Formula	Space group	System	Method	Result
tetragonal La₃Ti₂N₃O₄	I4̄m2, tetragonal	(001) in-plane biaxial strain of -1.5%	DFT-PBE	mean electron effective mass 0.44 m_e
hcp Au	-	relaxed from hcp	PET-MAD-S 1.6 (machine-learned potential)	energy relative to the fcc structure 17.57 meV/atom
orthorhombic ordered Sn₀.₁₂₅Si₀.₃₇₅Ge₀.₅	Amm2, orthorhombic	-	DFT-HSE06	calculated band gap 0.61 eV
trigonal ordered Hg₀.₂₅Zn₀.₇₅S	P3m1, trigonal	-	PET-OMat-S+D3(BJ) (machine-learned potential)	shear modulus (Hill average) 27.28 GPa; Young's modulus (Hill average) 72.39 GPa; elastic constant C11 101.5 GPa; elastic constant C12 52.24 GPa; elastic constant C13 47.18 GPa; elastic constant C33 134.8 GPa
tetragonal MoMnB₂	I4₁md, tetragonal	-	DFT-PBEsol	net magnetic moment 0.46 μB/atom
In2Ga3AlAs6	P3m1	-0.5% biaxial strain in the (0001) plane	DFT-r2SCAN	energy relative to the unstrained cell 0.644 meV/atom; mean in-plane stress, positive in tension -0.755 GPa
rhombohedral CoCu₂Al₂	R3m, rhombohedral	(0001) in-plane biaxial strain of +2%	MS2	calculated band gap 0.00 eV
monoclinic NaOH	-	+2.25% biaxial (010) strain at constant perpendicular cell length	DFT-PBE	mean electron effective mass 0.48 m_e